HSE predicts that a C atom occupying a Si lattice site complexed with an O vacancy (C(Si)–V(O)) in low quartz (SiO2) (charge -1, spin 1/2, about C1 symmetry, nucleus: O with 1 C at 1.38 Å and 1 Si at 1.64 Å, 1.38 Å from the atom with the most spin) has a p-orbital spin population in the atom's PAW sphere of 0.043 electrons.